DFT results

crystal  symmetry  system  measured  theory  remark  result
HfZr$_4$S$_{10}$  I4/m  -  -  DFT-PBE  -  density of states within about 0.4 eV of the Fermi level 0.219 states/eV per atom
Nb$_2$AsP  Cm  ε_[100] = -0.8%, uniaxial  -  DFT-PBE  -  density of states within about 0.4 eV of the Fermi level 0.282 states/eV per atom; energy relative to the unstrained cell 0.678 meV/atom; uniaxial stress, positive in tension -1.482 GPa
Mo2VReS8  Pmm2  +1.2% biaxial strain in the (010) plane  -  r2SCAN+D3(BJ)  -  density of states within about 0.4 eV of the Fermi level 0.369 states/eV per atom; energy relative to the unstrained cell 3.566 meV/atom; mean in-plane stress, positive in tension 2.896 GPa
HfZr5N6  P-6m2  -  -  DFT (LDA)  -  density of states within about 0.4 eV of the Fermi level 0.277 states/eV per atom
Ga$_3$Al$_3$N$_3$As$_2$P  P31m  -  -  WC  -  density of states within about 0.4 eV of the Fermi level 0.120 states/eV per atom
SbB$_5$N$_6$  P$\bar{6}$m2  -  -  DFT (LDA)  -  density of states within about 0.4 eV of the Fermi level 0.156 states/eV per atom
TiMoCo$_4$  P$\bar{6}$m2  strained +1.2% in shear between [0001] and [1$\bar{1}$00]  -  DFT-PBE  -  density of states within about 0.4 eV of the Fermi level 1.535 states/eV per atom; spin polarisation near the Fermi level -6.46 %; largest spin moment on one atom 1.019 μB; energy relative to the unstrained cell 0.390 meV/atom; shear stress 0.837 GPa
Ti$_3$Cr$_3$C$_2$N$_4$  P3m1  -  -  DFT (LDA)  doubtful  density of states within about 0.4 eV of the Fermi level 0.701 states/eV per atom; spin polarisation near the Fermi level 20.37 %; largest spin moment on one atom 1.620 μB
1T-FeCl2  P-3m1  -  FeCl2 (hexagonal, R-3m): ordered moment 4.4 μB (for Fe, neutron diffraction)  r2SCAN+rVV10  -  density of states within about 0.4 eV of the Fermi level 0.674 states/eV per atom; largest spin moment on one atom 3.607 μB
Al$_8$C$_3$Sn$_3$  C2/m  under 5 GPa  -  DFT-PBE  doubtful  density of states within about 0.4 eV of the Fermi level 0.251 states/eV per atom
Hf$_5$NbC$_6$  C2/m  +1.2% (001) biaxial strain  -  DFT-PBE  -  density of states within about 0.4 eV of the Fermi level 0.190 states/eV per atom; energy relative to the unstrained cell 5.970 meV/atom; mean in-plane stress, positive in tension 6.422 GPa
ZrTi$_2$N$_3$  P$\bar{3}$m1  P$\bar{3}$m1 site ordering, fraction of unlike pairs = 33%  -  DFT-r2SCAN  -  density of states within about 0.4 eV of the Fermi level 0.354 states/eV per atom
TaWMo$_2$S$_8$  Pmm2  ε_[001] = -1.6%, uniaxial  -  GFN1-xTB (tight binding)  -  density of states within about 0.4 eV of the Fermi level 0.308 states/eV per atom; energy relative to the unstrained cell 2.308 meV/atom; uniaxial stress, positive in tension -2.687 GPa
TaReAl$_{10}$  P312  -  -  DFT-PBEsol  -  density of states within about 0.4 eV of the Fermi level 0.207 states/eV per atom
NbTi$_2$MoS$_8$  P$\bar{6}$m2  constrained to the NbW$_2$MoS$_8$ lattice  -  PBE+D3(BJ)  -  density of states within about 0.4 eV of the Fermi level 0.384 states/eV per atom
MnMoN$_2$  P$\bar{6}$m2  under biaxial strain of +2% in the (11$\bar{2}$0) plane, other dimensions fixed  -  DFT-PBEsol  -  density of states within about 0.4 eV of the Fermi level 0.466 states/eV per atom; largest spin moment on one atom 2.200 μB; mean in-plane stress, positive in tension 13.96 GPa
La$_2$CoO$_4$  Cmce  initial space group Cmce  -  DFT-PBEsol  doubtful  density of states within about 0.4 eV of the Fermi level 0.300 states/eV per atom; spin polarisation near the Fermi level -52.54 %
Hf$_4$S$_3$Se$_3$Te$_2$  Pm  -  -  DFT-PBE  -  density of states within about 0.4 eV of the Fermi level 0.166 states/eV per atom
Mo6PbSe4S4  P-1  -  -  DFT-PBE  doubtful: the average over energy may be far from the value at the Fermi level itself, and can even change the other way  density of states within about 0.4 eV of the Fermi level 0.464 states/eV per atom
GeBi2Ga2Se7  P-3m1  -  -  rVV10  -  density of states within about 0.4 eV of the Fermi level 0.182 states/eV per atom
Lu$_2$CoGa$_8$  P4/mmm  -  -  PW91  -  density of states within about 0.4 eV of the Fermi level 0.353 states/eV per atom
TiTaWVC2  Pm  +0.75% uniaxial strain along [100]  -  DFT-r2SCAN  -  density of states within about 0.4 eV of the Fermi level 0.402 states/eV per atom; energy relative to the unstrained cell 0.803 meV/atom; uniaxial stress, positive in tension 2.930 GPa
Ti3Al3C5  P63/mmc  -  -  DFT-PBE  -  density of states within about 0.4 eV of the Fermi level 0.133 states/eV per atom
W$_2$MoO$_9$  P4/mmm  -  -  DFT-PBEsol  -  density of states within about 0.4 eV of the Fermi level 0.104 states/eV per atom